At the r2SCAN+rVV10 level, CuInP2Se6 (space group P-31c) shows a mass that the first step gives off as Se of 22.1 %.
At the r2SCAN+rVV10 level, RbCuSc2Se4 (space group Cmcm) shows a mass that the first step gives off as Se of 7.1 %.